{"compound": "indium gallium aluminum oxide InGaAl2O6", "space_group": "C2/c", "system": "(001) facet, 7.8 Å film", "method": "HSE12s+SOC", "computed energy gap [eV]": 3.17}
{"compound": "Mg-Yb-Ga compound MgYbGa4", "space_group": "P-6m2", "method": "HSE12s", "computed energy gap [eV]": 0.00}
{"compound": "Ta5VCr2", "space_group": "I4/mmm", "method": "HSE06 hybrid DFT", "computed energy gap [eV]": 0.00}
{"compound": "Lu5Ir2", "space_group": "C2/c", "method": "HSE06 hybrid DFT", "computed energy gap [eV]": 0.00}
{"compound": "Mo-Pt-Ag compound MoPt2Ag", "space_group": "P4/mmm", "system": "(110) facet, 7.9 Å film", "method": "GGA-PBEsol", "computed energy gap [eV]": 0.00}
{"compound": "ordered Sn0.5Ge0.5O2(100) surface", "space_group": "Pmmm", "system": "7.6 Å film", "method": "HSE06 hybrid DFT", "computed energy gap [eV]": 2.10}
{"compound": "titanium aluminum nitride TiAl3N4", "space_group": "I4/mmm", "method": "HSE06 hybrid DFT", "computed energy gap [eV]": 0.00}
{"compound": "magnesium iodide", "space_group": "R-3m", "system": "free-standing 2D crystal, 3 layers", "method": "HSE06+D3", "computed energy gap [eV]": 4.53}
{"compound": "titanium germanide Ti5Ge", "space_group": "Cmmm", "system": "(100) facet, 7.8 Å film", "method": "HSE06 hybrid DFT", "computed energy gap [eV]": 0.00}
{"compound": "palladium germanide Pd2Ge3", "space_group": "Pnma", "system": "(100) facet, 8.4 Å film", "method": "rev-vdW-DF2", "computed energy gap [eV]": 0.00}
{"compound": "Sr-Zn compound Sr4Zn", "space_group": "I4/mmm", "method": "vdW-DF3-opt1", "computed energy gap [eV]": 0.00}
{"compound": "NaBH3", "space_group": "P-1", "method": "GGA-PBEsol", "computed energy gap [eV]": 4.63}